Relaxed structures from a DFT study of interstitial O near the interface of SiO2 on the polar faces of GaN

They can include metastable forms and reference structures, such as a clean host or a free molecule. Learned potentials proposed many of the starting structures, and made any amorphous part.

A periodic cell (Ga79H6N75O74Si33, charge +1, net moment 1 μB), relaxed in r2SCAN:
267
Lattice="11.4786 0 0 -0.4415 11.4701 0 0.483 -0.349 25.1699" pbc="T T T"
N 2.247 8.873 0.413
N 8.415 7.232 0.488
N 4.541 11.131 0.582
N 9.324 4.207 0.685
N 6.199 4.906 0.728
N 3.174 5.758 0.694
N 0.065 6.502 0.695
N 5.368 8.03 0.661
N 1.826 0.475 0.833
N 0.956 3.49 0.831
N 10.654 9.586 0.808
N 7.667 10.368 0.81
N 10.256 1.213 0.896
N 7.138 1.946 0.883
N 4.054 2.751 0.959
Ga 7.961 5.462 1.244
Ga 1.828 7.082 1.236
Ga 10.201 7.757 1.231
Ga 4.021 9.364 1.188
Ga 3.662 0.905 1.315
Ga 11.067 4.76 1.337
Ga 4.945 6.226 1.35
Ga 7.148 8.567 1.3
Ga 0.971 10.107 1.302
Ga 6.705 0.13 1.357
Ga 8.916 2.456 1.415
Ga 2.706 4.024 1.419
Ga 0.508 1.726 1.48
Ga 5.824 3.212 1.509
Ga 9.394 10.91 1.469
N 7.991 5.518 3.239
N 1.836 7.061 3.225
N 10.185 7.793 3.225
N 4.028 9.333 3.197
N 6.684 0.139 3.324
N 3.613 0.911 3.307
N 11.081 4.74 3.299
N 4.923 6.276 3.296
N 7.124 8.556 3.257
N 0.955 10.086 3.266
N 0.519 1.698 3.403
N 8.881 2.461 3.373
N 5.801 3.215 3.427
N 2.702 3.998 3.356
N 9.345 10.865 3.4
Ga 1.85 0.396 3.935
Ga 9.307 4.265 3.937
Ga 3.154 5.789 3.929
Ga 0.057 6.538 3.871
Ga 8.437 7.281 3.911
Ga 5.349 8.067 3.9
Ga 2.285 8.827 3.9
Ga 10.672 9.557 3.917
Ga 7.56 10.332 3.945
Ga 4.473 11.098 3.929
Ga 10.22 1.195 3.988
Ga 7.119 1.919 3.985
Ga 4.016 2.696 3.981
Ga 0.935 3.495 3.976
Ga 6.249 5.019 3.966
N 0.057 6.529 5.847
N 1.824 0.394 5.895
N 10.209 1.19 5.941
N 7.091 1.931 5.93
N 4.004 2.702 5.942
N 0.93 3.475 5.915
N 9.295 4.269 5.894
N 6.229 5.021 5.925
N 3.164 5.774 5.883
N 8.424 7.294 5.882
N 5.357 8.062 5.884
N 2.28 8.831 5.867
N 10.662 9.571 5.88
N 7.542 10.335 5.916
N 4.463 11.104 5.904
Ga 6.662 0.149 6.54
Ga 3.575 0.905 6.542
Ga 0.522 1.682 6.528
Ga 8.856 2.478 6.497
Ga 5.779 3.235 6.54
Ga 2.684 4.007 6.538
Ga 11.076 4.743 6.505
Ga 1.832 7.04 6.48
Ga 10.196 7.787 6.491
Ga 4.04 9.322 6.542
Ga 0.945 10.087 6.517
Ga 9.324 10.85 6.482
Ga 7.979 5.53 6.577
Ga 4.91 6.292 6.569
Ga 7.111 8.552 6.56
N 8.823 2.483 8.428
N 1.848 7.032 8.412
N 10.186 7.781 8.446
N 9.309 10.86 8.446
N 6.656 0.159 8.526
N 3.555 0.902 8.514
N 0.524 1.662 8.499
N 5.76 3.247 8.501
N 2.655 4.014 8.491
N 11.067 4.71 8.455
N 4.048 9.322 8.514
N 0.923 10.082 8.494
N 7.957 5.537 8.552
N 4.914 6.301 8.553
N 7.119 8.562 8.571
Ga 10.173 1.218 8.958
Ga 0.081 6.518 8.991
Ga 10.617 9.562 9.039
Ga 7.082 1.972 9.108
Ga 3.975 2.73 9.064
Ga 0.913 3.456 9.141
Ga 9.291 4.24 9.096
Ga 2.255 8.792 9.087
Ga 7.563 10.364 9.055
Ga 4.441 11.111 9.13
Ga 1.806 0.366 9.183
Ga 6.193 5.006 9.229
Ga 3.14 5.779 9.175
Ga 8.467 7.295 9.22
Ga 5.354 8.063 9.24
N 10.112 1.324 10.843
N 0.158 6.445 10.857
N 3.923 2.758 10.969
N 9.276 4.243 11.04
N 2.298 8.767 10.99
N 10.365 9.714 10.951
N 7.052 1.98 11.068
N 3.169 5.761 11.118
O 7.584 10.447 11.061
N 4.425 11.134 11.126
N 0.868 3.383 11.172
N 8.475 7.272 11.218
N 1.835 0.361 11.278
N 6.154 4.973 11.255
N 5.398 8.119 11.289
Ga 11.065 4.746 11.554
Ga 9.379 11.127 11.615
Ga 6.601 0.254 11.719
Ga 3.635 1.038 11.669
Ga 0.364 1.563 11.656
Ga 8.819 2.499 11.673
Ga 5.65 3.15 11.749
Ga 1.817 7.002 11.743
Ga 3.958 9.354 11.711
Ga 2.654 3.997 11.807
Ga 7.944 5.45 11.79
Ga 10.307 7.345 11.896
Ga 7.202 8.561 11.911
Ga 4.856 6.284 11.962
N 11.025 9.118 11.998
Ga 1.246 10.023 12.034
O 10.925 0.356 13.108
O 10.678 5.858 13.101
O 5 2.088 13.241
H 2.647 3.909 13.332
H 1.647 7.09 13.271
O 8.953 2.048 13.433
O 2.504 9.805 13.388
O 6.26 11.273 13.416
O 8.199 5.272 13.571
O 7.595 9.023 13.612
O 4.891 6.426 13.786
Si 9.862 0.996 14.245
Si 9.609 5.501 14.294
Si 7.178 10.39 14.393
O 8.556 11.197 14.765
Si 5.1 2.435 14.852
O 6.18 3.658 14.958
Si 2.693 9.507 15.011
O 10.146 4.212 15.065
Si 4.105 6.628 15.185
O 9.684 6.818 15.243
O 3.379 8.074 15.155
O 2.964 5.465 15.313
O 10.722 1.689 15.414
O 3.625 2.878 15.353
O 3.665 10.726 15.352
O 1.086 3.539 15.674
O 6.252 10.229 15.71
O 5.654 1.239 15.79
Si 2.617 4.009 15.934
Si 11.015 3.196 15.965
O 1.382 9.56 15.956
O 7.553 5.744 16.109
Si 4.987 11.143 16.159
Si 6.934 4.231 16.275
Si 8.647 6.917 16.478
O 5.008 6.66 16.558
O 8.259 8.486 16.677
O 8.052 3.184 16.787
O 10.507 9.916 16.907
O 5.809 4.355 17.439
Si 0.564 9.606 17.368
O 10.524 3.289 17.514
O 2.777 4.107 17.512
Si 9.041 9.624 17.553
O 4.66 10.859 17.695
O 8.106 10.93 17.807
Si 5.448 5.868 17.926
O 9.294 6.469 17.89
Si 9.002 3.152 18.117
O 0.655 8.202 18.204
O 1.138 10.798 18.334
O 6.777 6.401 18.729
O 8.818 1.784 18.933
Si 2.87 4.886 18.909
O 4.206 5.814 18.946
O 9.393 9.101 19.047
O 8.549 4.349 19.119
O 1.589 5.849 19.111
Si 8.319 5.957 19.093
Si 5.106 -0.12 19.231
Si 8.168 0.324 19.157
O 4.136 1.173 19.372
O 6.604 0.424 19.47
Si 1.111 7.338 19.521
Si 1.352 -0.134 19.868
O 2.985 3.691 19.963
O 1.708 1.428 20.101
O 4.22 10.044 20.107
O 2.381 8.095 20.173
O 10.857 11.039 20.242
Si 3.177 2.126 20.282
Si 9.597 10.049 20.357
O 8.759 6.617 20.487
O 8.338 11.044 20.46
O 11.374 7.125 20.601
Si 2.973 9.401 20.931
O 1.818 10.531 20.93
Si 9.938 7.354 21.319
O 9.735 8.949 21.512
O 3.878 2.217 21.729
O 5.304 0.068 22.33
O 3.227 8.949 22.476
Si 4.787 1.495 22.831
O 9.738 6.763 22.851
O 5.724 8.971 23.378
O 4.888 4.482 23.482
O 11.049 4.56 23.534
O 2.292 5.066 23.533
O 1.084 7.657 23.477
O 9.712 2.235 23.608
O 6.008 2.251 23.593
O 8.333 4.441 23.606
O 6.972 6.586 23.62
O 1.078 1.217 23.717
O 7.748 -0.231 23.78
O 4.261 6.92 23.774
Si 2.238 8.721 23.758
O 8.326 8.654 23.761
O 1.58 10.218 23.832
Ga 5.564 10.706 23.759
O 9.879 10.679 23.807
Ga 6.572 4.026 23.948
Ga 0.719 5.906 23.902
Si 8.532 7.07 23.904
O 3.664 1.027 23.974
Si 9.75 3.776 24.028
Ga 10.812 0.918 24.088
Si 3.743 5.398 24.062
Si 5.72 7.568 24.054
Si 2.258 0.289 24.242
Si 8.41 10.184 24.205
H 7.587 1.571 25.026
H 1.449 3.087 24.977
H 11.083 9.359 24.961
H 4.623 2.438 25.115

A periodic cell (Ga79H6N75O74Si33, charge +2), relaxed in r2SCAN:
267
Lattice="11.4786 0 0 -0.4415 11.4701 0 0.483 -0.349 25.1699" pbc="T T T"
N 2.274 8.815 0.423
N 8.431 7.167 0.488
N 4.565 11.076 0.598
N 9.353 4.144 0.691
N 6.222 4.84 0.739
N 3.195 5.694 0.699
N 0.091 6.443 0.699
N 5.381 7.97 0.672
N 1.856 0.422 0.838
N 0.979 3.427 0.84
N 10.678 9.524 0.818
N 7.689 10.313 0.839
N 10.284 1.151 0.906
N 7.169 1.883 0.896
N 4.08 2.681 0.962
Ga 7.987 5.395 1.244
Ga 1.853 7.024 1.238
Ga 10.223 7.694 1.228
Ga 4.043 9.307 1.195
Ga 3.685 0.841 1.333
Ga 11.094 4.7 1.342
Ga 4.968 6.161 1.349
Ga 7.168 8.505 1.304
Ga 0.997 10.05 1.299
Ga 6.728 0.071 1.375
Ga 8.947 2.394 1.425
Ga 2.732 3.956 1.415
Ga 0.534 1.662 1.49
Ga 5.851 3.143 1.511
Ga 9.422 10.849 1.48
N 8.028 5.44 3.247
N 1.863 6.995 3.232
N 10.216 7.725 3.23
N 4.055 9.266 3.209
N 6.718 0.069 3.349
N 3.64 0.837 3.327
N 11.113 4.669 3.312
N 4.952 6.201 3.299
N 7.155 8.484 3.272
N 0.983 10.021 3.274
N 0.547 1.623 3.418
N 8.918 2.383 3.387
N 5.837 3.134 3.433
N 2.73 3.922 3.357
N 9.38 10.793 3.414
Ga 9.342 4.183 3.946
Ga 3.178 5.715 3.917
Ga 0.085 6.47 3.874
Ga 8.474 7.204 3.908
Ga 5.374 7.994 3.891
Ga 2.31 8.762 3.901
Ga 10.704 9.486 3.923
Ga 4.506 11.026 3.935
Ga 1.874 0.324 3.952
Ga 10.253 1.116 4.009
Ga 7.161 1.849 4
Ga 4.05 2.625 3.979
Ga 0.965 3.419 3.981
Ga 6.282 4.941 3.953
Ga 7.6 10.261 3.953
N 1.853 0.318 5.926
N 4.047 2.625 5.944
N 0.96 3.389 5.926
N 9.335 4.165 5.914
N 6.269 4.93 5.913
N 3.186 5.692 5.872
N 0.087 6.459 5.861
N 8.47 7.203 5.888
N 5.379 7.979 5.883
N 2.305 8.763 5.879
N 10.701 9.493 5.895
N 7.596 10.256 5.94
N 4.507 11.026 5.92
N 10.248 1.09 5.972
N 7.148 1.851 5.958
Ga 6.709 0.069 6.538
Ga 3.613 0.83 6.533
Ga 8.918 2.375 6.546
Ga 5.823 3.148 6.538
Ga 2.718 3.924 6.527
Ga 11.113 4.668 6.499
Ga 4.94 6.19 6.528
Ga 1.868 6.967 6.47
Ga 10.235 7.723 6.507
Ga 7.145 8.461 6.517
Ga 4.064 9.244 6.532
Ga 0.97 10.011 6.546
Ga 9.381 10.757 6.529
Ga 0.545 1.604 6.562
Ga 8.017 5.431 6.559
N 11.106 4.647 8.45
N 1.894 6.962 8.409
N 6.717 0.068 8.549
N 3.61 0.822 8.507
N 0.54 1.584 8.546
N 8.916 2.352 8.506
N 5.818 3.142 8.507
N 2.693 3.922 8.478
N 7.997 5.416 8.538
N 4.944 6.168 8.502
N 10.223 7.726 8.483
N 7.146 8.452 8.518
N 4.07 9.242 8.532
N 0.952 10.008 8.544
N 9.376 10.728 8.533
Ga 0.126 6.444 8.968
Ga 7.6 10.235 9.016
Ga 10.235 1.065 9.103
Ga 7.148 1.888 9.123
Ga 4.019 2.651 9.053
Ga 0.945 3.395 9.141
Ga 9.352 4.146 9.104
Ga 3.172 5.685 9.149
Ga 8.483 7.181 9.148
Ga 5.383 7.924 9.12
Ga 2.272 8.711 9.104
Ga 4.494 11.043 9.093
Ga 1.862 0.313 9.186
Ga 6.231 4.904 9.216
Ga 10.695 9.46 9.196
N 0.189 6.464 10.838
N 3.974 2.671 10.957
N 10.198 1 11.055
N 7.147 1.885 11.104
N 0.88 3.389 11.136
N 9.345 4.133 11.051
N 3.183 5.683 11.085
N 8.479 7.178 11.144
N 5.383 7.935 11.122
N 2.293 8.723 11.066
O 7.607 10.215 11.053
N 1.9 0.317 11.205
N 6.196 4.875 11.247
N 4.509 11.042 11.163
N 10.695 9.418 11.325
Ga 4.045 9.218 11.439
Ga 6.703 0.139 11.649
Ga 11.089 4.784 11.574
Ga 3.67 0.956 11.671
Ga 0.498 1.575 11.706
Ga 8.941 2.366 11.691
Ga 5.698 3.058 11.748
Ga 10.322 7.504 11.681
Ga 2.679 3.924 11.78
Ga 7.998 5.341 11.774
Ga 1.85 6.918 11.773
Ga 7.124 8.353 11.757
Ga 9.389 10.743 11.758
Ga 4.859 6.159 11.938
Ga 1.06 9.985 11.895
O 10.615 6.028 13.036
O 4.991 2.051 13.247
H 2.661 3.849 13.307
H 1.654 6.892 13.286
O 7.101 -0.104 13.407
O 0.216 1.14 13.477
O 9.22 2.222 13.498
O 6.945 8.659 13.549
O 8.205 5.254 13.564
O 1.448 9.822 13.649
O 4.839 6.376 13.75
N 8.628 10.697 13.914
Si 10.397 1.525 14.301
Si 9.588 5.671 14.26
Si 6.903 10.04 14.31
O 9.568 -0.017 14.764
Si 5.009 2.5 14.837
O 3.249 8.17 14.766
O 6.112 3.7 14.924
Si 2.397 9.542 14.91
O 3.538 10.726 14.948
Si 3.985 6.753 15.077
O 9.537 7.04 15.136
O 10.183 4.508 15.182
O 3.55 2.999 15.332
O 2.871 5.585 15.31
O 6.05 10.235 15.632
O 5.483 1.238 15.737
O 10.63 2.007 15.787
O 1.033 3.755 15.864
Si 2.595 4.146 15.986
O 7.382 5.973 15.976
Si 4.705 11.149 15.995
Si 10.963 3.549 16.215
Si 6.821 4.438 16.189
O 1.569 9.544 16.28
Si 8.511 7.092 16.388
O 4.808 6.923 16.5
O 8.205 8.698 16.578
O 7.974 3.459 16.751
O 10.543 9.953 16.852
O 5.672 4.604 17.319
Si 0.539 9.621 17.507
Si 9.06 9.767 17.501
O 4.273 10.844 17.501
O 2.839 4.216 17.551
O 10.375 3.667 17.719
O 8.178 11.119 17.656
Si 5.293 6.103 17.846
O 9.116 6.611 17.807
Si 8.809 3.389 18.154
O 0.515 8.192 18.28
O 0.997 10.817 18.514
O 6.624 6.67 18.618
O 8.581 1.964 18.861
O 4.121 5.985 18.945
Si 4.927 -0.122 19.045
Si 8.063 0.438 18.998
Si 2.849 4.969 18.966
Si 8.128 6.166 19.038
O 9.374 9.279 19.007
O 6.474 0.327 19.121
O 8.262 4.551 19.142
O 1.518 5.86 19.204
O 4.055 1.226 19.273
Si 1.009 7.351 19.589
Si 1.262 -0.063 20.03
O 3.013 3.747 19.99
O 4.076 10.093 20.005
O 1.685 1.492 20.195
O 2.263 8.151 20.21
O 8.656 -0.282 20.329
Si 3.175 2.167 20.279
O 8.599 6.817 20.419
Si 9.482 10.19 20.364
O 10.758 11.172 20.431
O 11.248 7.175 20.635
Si 2.901 9.446 20.943
O 1.756 10.587 21.058
Si 9.801 7.449 21.301
O 9.561 9.046 21.487
O 3.955 2.189 21.686
O 5.345 0.017 22.315
O 3.242 8.948 22.459
Si 4.817 1.444 22.811
O 9.657 6.763 22.787
O 5.71 8.923 23.397
O 4.913 4.444 23.482
O 11.034 4.56 23.525
O 2.308 4.984 23.542
O 1.13 7.595 23.47
O 6.025 2.198 23.598
O 9.748 2.191 23.607
O 8.348 4.398 23.623
O 6.952 6.526 23.629
O 1.095 1.154 23.722
O 7.766 -0.281 23.801
O 4.243 6.877 23.782
O 8.295 8.601 23.808
Si 2.276 8.667 23.756
O 9.891 10.616 23.834
Ga 5.579 10.663 23.763
O 3.678 0.973 23.939
Ga 0.75 5.853 23.901
Si 8.508 7.013 23.909
O 1.593 10.151 23.867
Si 9.77 3.731 24.03
Ga 6.589 3.97 23.953
Ga 10.829 0.86 24.096
Si 3.756 5.34 24.065
Si 5.709 7.517 24.064
Si 2.281 0.232 24.242
Si 8.421 10.131 24.234
H 7.62 1.501 25.039
H 1.471 3.018 24.985
H 11.105 9.304 24.971
H 4.654 2.356 25.117

A periodic cell (Ga79H6N75O74Si33), relaxed in r2SCAN:
267
Lattice="11.4786 0 0 -0.4415 11.4701 0 0.483 -0.349 25.1699" pbc="T T T"
N 2.273 8.828 0.416
N 8.431 7.18 0.493
N 4.56 11.088 0.595
N 9.35 4.159 0.685
N 6.22 4.853 0.729
N 3.19 5.707 0.695
N 0.087 6.457 0.694
N 5.381 7.98 0.671
N 1.855 0.439 0.824
N 0.974 3.442 0.836
N 10.678 9.537 0.807
N 7.687 10.324 0.828
N 10.281 1.164 0.896
N 7.165 1.896 0.884
N 4.074 2.695 0.952
Ga 1.848 7.037 1.245
Ga 10.223 7.71 1.239
Ga 4.04 9.318 1.203
Ga 3.68 0.856 1.341
Ga 11.09 4.716 1.349
Ga 7.983 5.408 1.254
Ga 7.166 8.518 1.312
Ga 0.996 10.066 1.299
Ga 6.727 0.085 1.376
Ga 8.943 2.407 1.425
Ga 2.727 3.97 1.421
Ga 4.964 6.171 1.355
Ga 0.53 1.676 1.491
Ga 5.846 3.156 1.506
Ga 9.421 10.861 1.478
N 8.021 5.456 3.244
N 1.858 7.011 3.228
N 10.215 7.74 3.228
N 4.05 9.28 3.202
N 6.713 0.084 3.334
N 3.632 0.855 3.321
N 11.109 4.689 3.308
N 4.944 6.214 3.295
N 7.151 8.496 3.263
N 0.979 10.036 3.262
N 0.54 1.64 3.411
N 8.913 2.4 3.375
N 5.828 3.151 3.419
N 2.724 3.941 3.354
N 9.377 10.807 3.401
Ga 3.171 5.734 3.935
Ga 0.083 6.488 3.894
Ga 8.472 7.221 3.919
Ga 5.371 8.007 3.9
Ga 2.303 8.779 3.912
Ga 10.702 9.504 3.935
Ga 4.501 11.043 3.94
Ga 1.865 0.337 3.961
Ga 10.244 1.13 4.016
Ga 7.152 1.866 3.997
Ga 4.043 2.646 3.987
Ga 0.959 3.436 3.988
Ga 9.338 4.199 3.954
Ga 6.273 4.955 3.963
Ga 7.597 10.275 3.955
N 1.835 0.328 5.918
N 7.135 1.872 5.934
N 4.036 2.652 5.938
N 0.952 3.409 5.921
N 9.333 4.186 5.907
N 6.257 4.945 5.91
N 3.176 5.715 5.882
N 0.088 6.481 5.869
N 8.47 7.224 5.882
N 5.375 7.992 5.868
N 2.296 8.782 5.871
N 10.699 9.511 5.891
N 7.59 10.268 5.912
N 4.496 11.047 5.902
N 10.231 1.105 5.962
Ga 6.71 0.084 6.534
Ga 3.595 0.854 6.53
Ga 8.898 2.394 6.549
Ga 2.705 3.945 6.549
Ga 11.11 4.69 6.519
Ga 1.867 6.998 6.508
Ga 10.232 7.747 6.535
Ga 7.137 8.482 6.535
Ga 4.06 9.259 6.537
Ga 9.367 10.764 6.545
Ga 0.529 1.622 6.567
Ga 5.817 3.162 6.556
Ga 8.008 5.453 6.561
Ga 4.935 6.212 6.553
Ga 0.964 10.02 6.582
N 1.901 7.008 8.44
N 6.72 0.083 8.491
N 3.571 0.862 8.475
N 0.513 1.608 8.525
N 8.882 2.381 8.486
N 5.81 3.151 8.516
N 2.67 3.948 8.494
N 11.108 4.677 8.458
N 7.984 5.44 8.513
N 4.937 6.189 8.512
N 10.226 7.755 8.493
N 7.139 8.466 8.5
N 4.077 9.258 8.489
N 9.359 10.731 8.509
N 0.949 10.012 8.568
Ga 0.131 6.481 9.003
Ga 4.486 11.071 9.048
Ga 10.195 1.074 9.082
Ga 4.005 2.677 9.063
Ga 9.337 4.175 9.091
Ga 8.479 7.202 9.15
Ga 7.582 10.249 9.072
Ga 1.824 0.333 9.179
Ga 7.128 1.867 9.157
Ga 0.921 3.401 9.178
Ga 6.229 4.921 9.23
Ga 3.165 5.711 9.177
Ga 5.378 7.958 9.164
Ga 2.322 8.757 9.188
Ga 10.673 9.499 9.269
N 0.214 6.498 10.868
N 10.133 1.02 10.969
N 3.955 2.71 10.974
N 9.334 4.178 11.007
O 7.537 10.183 11.001
N 4.479 11.16 10.962
N 7.127 1.848 11.138
N 3.179 5.694 11.108
N 8.508 7.169 11.112
N 5.408 7.947 11.129
N 2.414 8.79 11.141
N 1.831 0.342 11.197
N 0.847 3.372 11.186
N 6.201 4.88 11.247
N 10.681 9.469 11.369
Ga 3.621 0.945 11.508
Ga 8.928 2.394 11.637
Ga 11.072 4.804 11.591
Ga 0.373 1.529 11.726
Ga 10.324 7.546 11.692
Ga 4.217 9.374 11.662
Ga 6.692 0.077 11.794
Ga 5.706 3.051 11.752
Ga 2.657 3.937 11.803
Ga 8.007 5.363 11.779
Ga 1.89 6.984 11.796
Ga 7.17 8.351 11.776
Ga 4.876 6.196 11.921
Ga 1.073 9.992 11.922
Ga 9.394 10.858 12.008
O 5.51 10.223 13
O 10.63 6.031 13.05
O 11.217 0.622 13.307
O 5.115 2.065 13.269
H 2.65 3.857 13.33
H 1.675 6.933 13.309
O 9.402 2.53 13.383
N 7.987 11.079 13.417
O 8.213 5.297 13.574
O 7.308 8.463 13.611
O 4.851 6.389 13.747
O 1.574 9.872 13.659
Si 6.764 9.914 14.037
Si 10.084 1.366 14.248
Si 9.607 5.664 14.274
O 8.965 0.218 14.634
Si 5.092 2.495 14.845
O 3.307 8.178 14.85
O 6.181 3.703 14.961
Si 2.446 9.551 14.96
Si 4.024 6.74 15.089
O 3.539 10.749 15.117
O 10.2 4.506 15.209
O 9.596 7.013 15.189
O 3.627 2.996 15.333
O 2.897 5.579 15.313
O 6.162 10.274 15.487
O 10.673 1.92 15.628
O 5.562 1.239 15.753
O 1.078 3.672 15.776
Si 2.62 4.118 15.944
Si 4.847 11.128 15.987
Si 10.997 3.438 16.105
O 7.453 5.915 16.051
Si 6.89 4.386 16.24
O 1.536 9.482 16.283
Si 8.57 7.059 16.428
O 4.875 6.853 16.512
O 8.197 8.627 16.68
O 8.026 3.381 16.792
O 10.521 9.942 16.889
O 5.735 4.535 17.373
O 2.819 4.202 17.521
Si 0.52 9.597 17.508
Si 9.037 9.74 17.529
O 4.543 10.802 17.533
O 10.468 3.521 17.65
O 8.136 11.073 17.739
O 9.197 6.57 17.845
Si 5.358 6.043 17.86
Si 8.918 3.319 18.154
O 0.511 8.181 18.318
O 1.014 10.795 18.504
O 6.685 6.583 18.669
O 8.686 1.923 18.922
Si 2.874 4.946 18.933
O 4.158 5.946 18.937
O 9.393 9.258 19.041
Si 5.018 -0.137 19.066
Si 8.107 0.422 19.082
Si 8.209 6.104 19.056
O 4.065 1.172 19.232
O 8.403 4.494 19.153
O 1.557 5.848 19.21
O 6.521 0.399 19.3
Si 1.041 7.334 19.6
O 3.046 3.715 19.95
Si 1.296 -0.083 20.015
O 4.131 10.072 20.014
O 1.711 1.475 20.177
Si 3.207 2.137 20.235
O 2.3 8.139 20.212
O 8.654 6.763 20.45
Si 9.529 10.159 20.39
O 8.267 11.162 20.408
O 10.805 11.144 20.451
O 11.303 7.13 20.674
Si 2.943 9.436 20.938
O 1.806 10.584 21.043
Si 9.85 7.415 21.321
O 9.63 9.011 21.51
O 3.997 2.172 21.639
O 5.333 0.001 22.333
O 3.257 8.941 22.464
Si 4.826 1.446 22.797
O 9.688 6.756 22.822
O 5.724 8.927 23.396
O 4.903 4.436 23.488
O 11.045 4.555 23.524
O 2.307 5.007 23.534
O 1.129 7.613 23.47
O 6.038 2.202 23.575
O 9.747 2.2 23.601
O 8.348 4.399 23.611
O 6.965 6.535 23.631
O 1.09 1.165 23.709
O 7.763 -0.274 23.794
O 4.26 6.876 23.775
O 8.307 8.611 23.795
Si 2.279 8.682 23.755
O 1.608 10.172 23.848
O 9.888 10.63 23.821
Ga 5.578 10.663 23.78
O 3.667 1.016 23.92
Ga 0.744 5.869 23.902
Si 8.52 7.025 23.919
Si 9.77 3.74 24.029
Ga 6.588 3.974 23.951
Ga 10.828 0.871 24.093
Si 3.756 5.348 24.067
Si 5.719 7.522 24.068
Si 2.283 0.253 24.231
Si 8.421 10.141 24.228
H 7.618 1.513 25.027
H 1.465 3.037 24.982
H 11.104 9.311 24.961
H 4.635 2.368 25.107
